Computed values

Within HSE06 on r2SCAN geometries, a Ga atom (bonded to 4 O at 1.82 to 1.89 Å) in amorphous In-Ga-Zn oxide (In:Ga:Zn = 2:1:1) (defect-free, quenched sample 3) (remark: such values missed their lab check; a learned potential made the glass) is found to have a quadrupole interaction constant C_Q of the ⁷¹Ga nucleus of 8.7 MHz.
A Ga atom (bonded to 5 O; 2.51 Å from the defect) at interstitial H (charge +1; as a hydroxyl; nearest metals Ga at 2.4 Å, Ga at 2.5 Å, Ga at 2.7 Å, Ga at 3.1 Å and Ga at 3.3 Å) in amorphous Ga<sub>2</sub>O<sub>3</sub> was studied in LAK on r2SCAN geometries (remark: such values missed their lab check; a learned potential made the glass; includes a lasting rearrangement of the glass), where its quadrupole interaction constant C_Q of the ⁷¹Ga nucleus equals -13.7 MHz.
Within HSE06 on r2SCAN geometries, a Ga atom (bonded to 4 O; 3.71 Å from the defect) at interstitial H (charge -1; as H on metal; nearest metals In at 1.9 Å, In at 1.9 Å, Zn at 3.5 Å, Zn at 3.5 Å and In at 3.6 Å) in amorphous oxide with a metal composition of In:Ga:Zn = 4:2:3 (remark: such values missed their lab check; a learned potential made the glass; usually not the lowest form at this charge; includes a lasting rearrangement of the glass) is found to have a quadrupole interaction constant C_Q of the ⁷¹Ga nucleus of 15.2 MHz.
Within r2SCAN meta-GGA, a Ga atom (bonded to 5 O; 3.83 Å from the defect) at interstitial H (charge +1; as a hydroxyl; nearest metals In at 2.3 Å, Ga at 2.4 Å, In at 2.5 Å, Ga at 2.6 Å and Ga at 2.9 Å) in amorphous InGaZnO4 (remark: such values missed their lab check; a learned potential made the glass) is found to have a quadrupole interaction constant C_Q of the ⁷¹Ga nucleus of 10.4 MHz and a η (EFG) of 0.81.
A Ga atom (neighbours O at 1.83, 1.89, 1.94 and 2.31 Å; H at 1.61 Å; nearest metal Ga at 2.90 Å; 1.61 Å from the defect) at interstitial H (charge -1; as H on metal; nearest metals Ga at 1.6 Å, Zn at 1.7 Å, Ga at 2.5 Å, Ga at 3.0 Å and In at 3.0 Å) in amorphous In-Ga-Zn oxide (In:Ga:Zn = 2:3:1) was studied in LAK on r2SCAN geometries (remark: such values missed their lab check; a learned potential made the glass; usually not the lowest form at this charge; includes a lasting rearrangement of the glass), where its quadrupole interaction constant C_Q of the ⁷¹Ga nucleus equals 18.9 MHz and its η (EFG) equals 0.51.
A Ga atom (bonded to 4 O; 2.96 Å from the defect) at interstitial H (charge -1; as H on metal; nearest metals Zn at 1.7 Å, Zn at 1.7 Å, Zn at 2.9 Å, Ga at 3.0 Å and Zn at 3.3 Å) in amorphous oxide with a metal composition of In:Ga:Zn = 1:3:6 was studied in HSE06 on r2SCAN geometries (remark: such values missed their lab check; a learned potential made the glass; usually not the lowest form at this charge; includes a lasting rearrangement of the glass), where its quadrupole interaction constant C_Q of the ⁷¹Ga nucleus equals -13.1 MHz.
A Ga atom (bonded to 4 O at 1.79 to 1.86 Å) in amorphous oxide with a metal composition of In:Ga:Zn = 1:2:1 (quenched structure 4, no defects) was studied in r2SCAN meta-GGA (remark: such values missed their lab check; a learned potential made the glass), where its quadrupole interaction constant C_Q of the ⁷¹Ga nucleus equals 15.9 MHz and its η (EFG) equals 0.28.
A Ga atom (bonded to 4 O; 3.87 Å from the defect) at an O vacancy (charge +2; the missing O was bonded to 1 In, 1 Ga and 1 Zn; nearest metals In at 2.2 Å, Ga at 2.5 Å, Zn at 2.7 Å, Zn at 3.0 Å and Ga at 3.8 Å) in amorphous oxide with a metal composition of In:Ga:Zn = 1:3:2 was studied in HSE06 on r2SCAN geometries (remark: such values missed their lab check; a learned potential made the glass; includes a lasting rearrangement of the glass), where its quadrupole interaction constant C_Q of the ⁷¹Ga nucleus equals -19.0 MHz.